{"formula": "Sc5 Ti1 W2 Zn4", "sg": "#107", "xc": "PBEsol+DMFT", "largest long-lived d-shell local moment in the paramagnetic state [μB]": 0.175, "largest instantaneous d-shell magnetic moment [μB]": 1.635, "quasiparticle mass enhancement factor m*/mb": 1.020}